Computed values

According to DSH, a neutral Ba vacancy in Ba2Lu2O5 (Ima2) (36-atom cell) (remark: doubtful) has a net spin moment of the cell of 2 μB. According to HLE17, Mo_Nb in tetragonal NbRbAsO5Cl (P4/nmm) (1 out of 4) has a net spin moment of the cell of 1 μB and a largest spin moment on one atom of 0.962 μB. According to LDA, V_In^0 in orthorhombic Al2InNP2 (Imm2) (30 atoms per supercell) (remark: doubtful: the moment doesn't fit the electron count, so bands are partly filled on this k-mesh) has a net spin moment of the cell of 0.845 μB and a largest spin moment on one atom of 0.166 μB. At the r²SCAN level, P substituting for S (5-fold site) in Mn2SnS4 (Cmmm) (1 in 16) (remark: doubtful) shows a net spin moment of the cell of 0.026 μB and a largest spin moment on one atom of 4.403 μB. At the HISS level, Sn substituting for P (site 4 of 5) in In4Al2NP5 (Pm) (1 in 10) (remark: doubtful) shows a net spin moment of the cell of 0.250 μB and a largest spin moment on one atom of 0.071 μB. According to LDA, Nb_Zn in gahnite (zinc aluminate) (1 out of 8) (remark: doubtful: the moment doesn't fit the electron count, so bands are partly filled on this k-mesh) has a net spin moment of the cell of 2.482 μB and a largest spin moment on one atom of 1.839 μB. At the LDA level, Ge_Al (site 2 of 4) in trigonal ordered In0.375Ga0.125Al0.5P (P3m1) (1 out of 12) (remark: doubtful) shows a net spin moment of the cell of 0.244 μB and a largest spin moment on one atom of 0.027 μB. According to PBEsol, a neutral H interstitial in ScF3 (R-3c) (32-atom cell) has a net spin moment of the cell of 1 μB. At the HSE06 level, a neutral Bi-on-S antisite (site 2 of 3) in a sheet of Bi5SbS3Te6 (30-atom cell) (remark: doubtful: a missing or small moment may come from starting with too little spin, or none) shows a net spin moment of the cell of 0.000 μB and a largest spin moment on one atom of 0.000 μB. According to r²SCAN, Ti_V (next to 3 F and 3 O) in orthorhombic V4O3F5 (Imm2) (1 out of 12) has a net spin moment of the cell of 26 μB and a largest spin moment on one atom of 2.050 μB. At the HSE06+D3(BJ) level, As_Se (site 2 of 4) in trigonal ordered In0.625Ga0.375Te0.5Se0.5 (P3m1) (1 out of 12) (remark: doubtful: the moment doesn't fit the electron count, so bands are partly filled on this k-mesh) shows a net spin moment of the cell of 0.504 μB and a largest spin moment on one atom of 0.139 μB. At the TASK level, Tl_Hg in cubic ordered Mg0.75Hg0.25Se (P-43m) (1 out of 4) shows a net spin moment of the cell of 0.988 μB and a largest spin moment on one atom of 0.210 μB. At the r²SCAN level, V_In^0 (next to 2 N and 2 P) in monoclinic Al2In2N3P (Pm) (-2.4% biaxial strain in the (001) plane of the ordered structure, 32-atom supercell) shows a net spin moment of the cell of 1 μB and a largest spin moment on one atom of 0.464 μB. At the PBEsol level, F substituting for O (next to 2 Ti) in Pb2ZrTiO6 (Pmm2) (16.7% F) shows a net spin moment of the cell of 0.937 μB and a largest spin moment on one atom of 0.757 μB. According to TASK, Pb_Nb in ilmenite-type LN (1 out of 8) has a net spin moment of the cell of 1 μB and a largest spin moment on one atom of 0.153 μB. According to AM05, Br_Se (site 1 of 2) in monoclinic BaLi2SiSSe3 (Cm) (1 out of 12) has a net spin moment of the cell of 0.999 μB and a largest spin moment on one atom of 0.243 μB. At the r²SCAN+rVV10 level, Au_Cu (4-fold site) in mcbirneyite (copper(II) orthovanadate) (1 out of 6) shows a net spin moment of the cell of 4 μB and a largest spin moment on one atom of 0.600 μB. At the WC level, a neutral Ni-on-Sc antisite in ScNiF5 (C2/c) (28-atom cell) (remark: not the ground state) shows a net spin moment of the cell of 11 μB and a largest spin moment on one atom of 1.837 μB. At the LDA level, Ir_W in monoclinic AlWO4 (C2/m) (1 out of 6) shows a net spin moment of the cell of 1 μB and a largest spin moment on one atom of 0.480 μB. At the r²SCAN level, V_Mg^0 (site 1 of 3) in monoclinic Zn4Mg3S7 (Cm) (42 atoms per supercell) shows a net spin moment of the cell of 2 μB and a largest spin moment on one atom of 0.341 μB. At the r²SCAN level, N substituting for O (site 2 of 2) in ZnCr2SnO6 (R3) (1 in 24) shows a net spin moment of the cell of 23 μB and a largest spin moment on one atom of 2.590 μB. According to LDA, Fe_Pt in 1T-platinum(IV) sulfide (1 out of 9) (remark: doubtful: the moment doesn't fit the electron count, so bands are partly filled on this k-mesh) has a net spin moment of the cell of 1.47 μB and a largest spin moment on one atom of 1.195 μB. According to LDA, As_S in tetragonal ordered BeS0.5Te0.5 (I-42d) (1 out of 8) (remark: doubtful) has a net spin moment of the cell of 0.000 μB and a largest spin moment on one atom of 0.000 μB. According to PBEsol, Sn_In in monoclinic InNa5S4 (P2_1/m) (1 out of 4) (remark: doubtful: the moment doesn't fit the electron count, so bands are partly filled on this k-mesh) has a net spin moment of the cell of 0.750 μB and a largest spin moment on one atom of 0.134 μB.